Simulation summary

Task: estimate the DFT (r2SCAN) result for tungsten incorporated on the ruthenium sublattice at the Σ5 (310) symmetric tilt grain boundary about [001] in CsCl-type RuAl (3.55 solute atoms per nm²).
Answer: shortest W-Ru distance 2.52 Å, shortest W-Al distance 2.63 Å, shortest W-W distance 2.98 Å and expansion normal to the boundary, relative to the clean one 0.16 Å

Q: What does DFT (r2SCAN) give for the hcp Ru (21-31) twin grain boundary with W solute atoms (substituting for Ru, 3.21 solute atoms per nm²)?
A: The shortest W-Ru distance is 2.48 Å, the Bader charge of the W solute is 0.92 e and the expansion normal to the boundary, relative to the clean one is 0.05 Å.